With PET-MAD-S 1.6 (machine-learned potential), we obtain for In4GaSb5 [Imm2] a volume of 33.7 Å³ per atom.